According to r²SCAN-D4//PBE0-D3(BJ), the gas-phase reaction AuBr → Au + Br (remark: not checked against measurements) has a BDE_298 of 266.6 kJ mol⁻¹.

According to optB88-vdW//rev-vdW-DF2, Ir(cyclo[C(CHCH3)CHCHCHCH])(cod) adsorbed on Ir(111) (cod: 1,5-cyclooctadiene) (remark: the same calculation in rev-vdW-DF2 missed its lab check) has a formation energy E_f with respect to solid iridium and gaseous CH4 and H2 of 11.68 eV.

At the a collision-limit estimate on PBE0-D3(BJ) level, the gas-phase reaction LuCl3 → LuCl2 + Cl (remark: not checked against measurements) shows an upper-limit estimate of log10(k∞ / s⁻¹) at T = 200 °C of -37.8, an upper-limit estimate of log10(k∞ / s⁻¹) at T = 300 °C of -28.2 and an upper-limit estimate of log10(k∞ / s⁻¹) at T = 400 °C of -21.5.

At the r²SCAN with a full core hole level, an O atom (of a hydroxyl; neighbours Ga at 1.95 Å (which has 4 O), Ga at 2.17 Å (5 O), Zn at 2.20 Å (5 O); H at 0.976 Å; 0.98 Å from the defect) at interstitial H (charge +1; as a hydroxyl; nearest metals Ga at 2.4 Å, Ga at 2.6 Å, Zn at 2.6 Å, Zn at 2.9 Å and Ga at 3.0 Å) in InGaZnO4 (amorphous, low density, 5.53 g/cm³) (broadened by 1 eV, energy scale aligned to the experimental peak of ZnO) (remark: not checked against measurements; a learned potential made the glass) shows an O K-edge XAS peak cross-section (1st of 2 peaks) of 1.73 Mb and a σ_abs at O K-edge peak 2 of 2 of 1.08 Mb.

According to LDA, polar orthorhombic ZrO2 (space group 29) with cation-site Ca at 9.38% and compensating O vacancies on 4.69% of the O sublattice (zero stress, single Zr29Ca3O61 SQS, single domain, axis 1 ∥ long axis, axis 3 ∥ P (fluorite reference)) (remark: not checked against measurements; the polar phase is strongly distorted; uncertain, as one strain is very soft; functionals disagree widely) has a piezoelectric strain constant d33 of -2.8 pm/V.

According to r²SCAN, a H interstitial adjacent to the F self-interstitial (H_i–F_i) in cubic calcium fluoride (q = 0) (remark: such values missed their lab check, which had only other elements) has a defect-induced change in the 1s binding energy of one fluorine atom 0.5 Å from the center of the defect (initial-state model, relative to the perfect crystal) of 1.47 eV, a defect-induced change in the 1s binding energy of one fluorine atom 1.8 Å from the center of the defect (initial-state model, relative to the perfect crystal) of 1.13 eV, an average change in fluorine 1s binding energy from its perfect-crystal value for 3 atoms 2.3 Å from the defect center (initial-state approximation) of -0.06 eV, an average change in calcium 2p binding energy from its perfect-crystal value for 3 atoms 2.6 Å from the defect center (initial-state approximation) of 0.27 eV, an average change in fluorine 1s binding energy from its perfect-crystal value for 3 atoms 2.7 Å from the defect center (initial-state approximation) of -0.05 eV and a defect-induced change in the 1s binding energy of one fluorine atom 2.9 Å from the center of the defect (initial-state model, relative to the perfect crystal) of -0.09 eV.

According to LAK on r²SCAN geometries, an In atom (bonded to 5 O at 2.05 to 2.23 Å) in a-In–Ga–Zn–O with cation ratio In:Ga:Zn = 1:1:4 (melt-quench model no. 3, without defects) (remark: such values missed their lab check, which had only other elements; a learned potential made the glass; the sign means little, as η is near 1) has a ¹¹⁵In quadrupole coupling C_Q (eQV_zz/h) of 243 MHz.

At the scalar-relativistic r²SCAN level, a free pair of neutral argon and hafnium atoms (collision: head-on, energy: CM frame, electronic state: lowest found) (remark: not checked against measurements) shows a minimum approach distance at an energy of 300 eV of 0.830 Å, a minimum approach distance at an energy of 1000 eV of 0.591 Å and a minimum approach distance at an energy of 3000 eV of 0.4205 Å.

At the one-shot HSE06 on r²SCAN+rVV10 orbitals and geometries level, a vacuum-separated ZrO2 (111) slab containing 5 cation layers and constructed from the monoclinic structure (space group P21/c) (surface loading of 3 H2O for every 49 Å² of each face) (remark: the same calculation in r2SCAN+rVV10 missed its lab check) shows a surface energy σ (mean of both faces, relative to the crystal and free H2O at 0 K) of 0.1 J m⁻² and a mean H2O uptake energy per molecule, relative to the adsorbate-free film (negative if downhill) of -1.183 eV.

According to RPBE ΔSCF on r²SCAN+rVV10 geometries, an N atom (bonded to 3 C) of intact adsorbed NEt3 on Ru(0001)-(2×2) with 0.25 ML of O in hcp sites (surface coverage 0.99 nm⁻²) (remark: not checked against measurements) has a core-level N 1s binding-energy shift (relative to N bonded to 3 C in gaseous NEt3, after adding the adsorbate-free surface's work function) of -0.40 eV.

At the r²SCAN+rVV10 level, the band of the rock of CH3 bonded to Si (mixed with the antisymmetric Si-C stretch of CH3 bonded to Si; the 3rd highest in wavenumber of 3 such; 2 modes per cell) at the reacting site after the step O-H* + SiMe3(NMe2) → O-SiMe3* + HNMe2 on OH-terminated wurtzite ZnO(0001) (5.6 bridging OH nm⁻²) (cell area 1.1 nm²) (remark: such values missed their lab check in r2SCAN+rVV10; the slab has an unscreened polarization field; the product may have lower forms) shows a lowest harmonic normal-mode frequency within the band of 653 1/cm and a harmonic frequency ω of the band's highest-frequency mode of 661 1/cm.

At the ωB97M-V without VV10//ωB97X-D3(BJ) level, gaseous SnCp2 (name: bis(cyclopentadienyl)tin) (remark: not checked against measurements) shows an average static electronic dipole polarizability of 23.5 Å^3.

At the r²SCAN-D4/SMD//B3LYP-D4 level, the aqueous cleavage of the Ta-N bond of TaO(OH)2-NHTaO(OH)2 (a cluster model of the oxidised surface of a nitride of Ta) by HO2⁻ (keeping its O-O bond) (3 further explicit waters, etchant at 1 mol/L, a path on which the metal first binds the new group) (remark: this method missed its lab check; includes the metal's uptake of water; the metal may hold too few waters; forms with a further bridge, which can be much lower, were left out) shows a free energy of the pre-reaction complex with respect to the isolated reactants at 25 °C of -154.4 kJ mol⁻¹, a ΔG_TS1 referenced to the separate reactants (Ta–O bond making and H transfer, T = 25 °C) of -99.5 kJ mol⁻¹, a ΔG(INT) relative to isolated reactants (bond unbroken, new metal-bound group other than H₂O, T = 25 °C) of -172.5 kJ mol⁻¹, a Gibbs free energy of TS2 (Ta–N bond cleavage) relative to the separated reactants at 25 °C of -124.1 kJ mol⁻¹ and a relative Gibbs energy of the post-reaction complex (25 °C, separated reactants as zero) of -180.2 kJ mol⁻¹.

According to HISS, V_O + 2 H near the amorphous SiO2/amorphous InGaZnO4 interface, model 2 (1.8 angstroms inside the SiO2 (amorphous) from interface 2) (remark: one site in one model; shallow levels aren't counted; the passivant doesn't stay bonded at the defect; its depth differs with its charge) has a thermodynamically stable charge state with EF at the valence band maximum of amorphous InGaZnO4 of 4 e and a stable charge state with the Fermi level at the conduction band minimum of a-InGaZnO4 of 0.00 e.

According to rev-vdW-DF2//r²SCAN+rVV10, the etch step Cl2(g) → Cl (on 1 O) + Cl (on 1 Sn) (Cl2 breaking its Cl-Cl bond) on clean rutile SnO2(110) surface (1.29 nm² surface cell) (remark: not checked against measurements; sensitive to the slab's thickness) has a binding energy of the reactant to the surface (negative if bound) of -0.80 eV and a reaction energy from separated reactants to product of -1.13 eV.

At the r²SCAN+rVV10 level, the 4-cation-layer rutile (P42/mnm) GeO2(110) slab in vacuum (1 adsorbed H2O per face in a 2×1 cell (36 Å²)) (remark: not checked against measurements) shows an average metal–OH bond length of surface μ_2-OH of 1.93 Å and an average Bader charge of surface OH bonded to 2 cations of -0.60 e.